Formula  Space group  Theory  Result
KMnH3  Cmcm  r2SCAN  current spin polarization along the optimal direction 0.0 %; largest altermagnetic band splitting 0.00 eV; average altermagnetic spin splitting 0.000 eV
Mn2SnO4  Cmmm  r²SCAN+U  current spin polarization along the optimal direction 0.0 %; largest altermagnetic band splitting 0.00 eV; average altermagnetic spin splitting 0.000 eV; stabilization energy of the best altermagnetic state over the best non-altermagnetic state -1.0 meV per magnetic atom